## iron substituting for indium near the interface of amorphous HfO$_2$ on amorphous In$_3$GaZn$_2$O$_8$, 0.7 Å from interface 2 in a-In$_3$GaZn$_2$O$_8$, coordinated by 6 O
HSE06 results
remark: one site in one model; one charge is only metastable; the glass itself may hold the carrier; includes rebonding
vertical level above valence band of amorphous In3GaZn2O8 (charge -1 to 0): 1.52 eV
relaxation energy after the vertical transition (charge -1 to 0): 1.20 eV
mass-weighted displacement ΔQ between the charge states (0/-1): 15.0 amu^½ Å